{"compound": "C-type yttrium oxide", "system": "germanium–oxygen complex (Ge_Y–O_i), charge 0, spin 1/2, on the Y site with 6 O at a mean 2.28 Å, about C1 symmetry, nucleus: Y with 7 O at 2.18 to 2.61 Å, 2.18 Å from the atom with the most spin", "method": "PBEsol on HSE06 geometries", "remark": "this charge is never the stable one; the isotropic part lacks core polarization", "⁸⁹Y isotropic hyperfine coupling constant [MHz]": 1.74, "⁸⁹Y dipolar hyperfine coupling constant T (A∥ = A_iso + 2T) [MHz]": -0.47}